compound & system & theory & remark & harmonic band position averaged over modes with intensities as weights [cm-1] \\
\hline
hydroxylated (101) face of α-cristobalite SiO$_{2}$ with 4.9 OH nm⁻² present as single silanols & band of the bend of CH bonded to two C and Hf (the 4th highest in wavenumber of 5 such; 2 modes per cell) at the reacting site after the step O-Hf(C5H5)(NMe2)(OH)* + H2O → O-Hf(C5H5)(OH)2* + HNMe2 (earlier: HfCp(NMe2)3 binds at O-H and loses NMe2 as HNMe2, then H2O replaces the grafted group's NMe2 with OH, releasing HNMe2), 1.6 nm² cell & rev-vdW-DF2 & such values missed their lab check in r2SCAN+rVV10; the product may have lower forms & 882 \\